First-principles data

Zr4PdGe (P4/mcc, no. 124) | r²SCAN | relative change in magnetic moment per unit volumetric strain, (dM/M)/(dV/V) 1.77 | modulus of hydrostatic compression 127 GPa
Sc4In3 (R-3) | r²SCAN | relative change in magnetic moment per unit volumetric strain, (dM/M)/(dV/V) 0.37 | modulus of hydrostatic compression 70.6 GPa
Ag2Mg2F7 (Fd-3m, no. 227) | r²SCAN | relative change in magnetic moment per unit volumetric strain, (dM/M)/(dV/V) 0.05 | modulus of hydrostatic compression 97.2 GPa
Y2CoNi3Si4 (P-4m2, no. 115) | r²SCAN | relative change in magnetic moment per unit volumetric strain, (dM/M)/(dV/V) 2.36 | modulus of hydrostatic compression 147 GPa
MnCo5Al6 (Cmmm, no. 65) | r²SCAN | relative change in magnetic moment per unit volumetric strain, (dM/M)/(dV/V) 1.77 | modulus of hydrostatic compression 163 GPa
YCo3H2 (R-3m) | r²SCAN | relative change in magnetic moment per unit volumetric strain, (dM/M)/(dV/V) 0.79 | modulus of hydrostatic compression 126 GPa
LuNiO3 perovskite (P21/c, no. 14) | r2SCAN+U | relative change in magnetic moment per unit volumetric strain, (dM/M)/(dV/V) 1.16 | modulus of hydrostatic compression 201 GPa
Ba5InSi2 (I4/mcm, no. 140) | r²SCAN | relative change in magnetic moment per unit volumetric strain, (dM/M)/(dV/V) 1.00 | modulus of hydrostatic compression 23.3 GPa